{"compound": "RuAl (110) surface, bare before adsorption, with 16.0 × 10¹⁴ H atoms/cm² adsorbed", "system": "1.00 nm² cell", "method": "r2SCAN+rVV10", "remark": "from a provisional projection; r2SCAN+rVV10's magnetism here may be an artefact", "mean H-Ru ICOHP (added H bonded to 1 Al and 2 Ru) [eV]": -1.67, "mean H-Ru bond order ICOBI (added H bonded to 1 Al and 2 Ru)": 0.24, "mean H-Al ICOHP (added H bonded to 1 Al and 2 Ru) [eV]": -2.39, "mean H-Al bond order ICOBI (added H bonded to 1 Al and 2 Ru)": 0.30}